DFT results

| Compound | Symmetry | Method | Result |
|---|---|---|---|
| NiGe2 | Fm-3m | DFT (PBEsol) | electrical resistivity at 300 K 11.2 μΩ·cm |
| ZnIn4As4S | R3m | DFT (PBEsol) | lowest optical-branch frequency at the BZ center (negative for an imaginary mode) 30.73 cm-1 |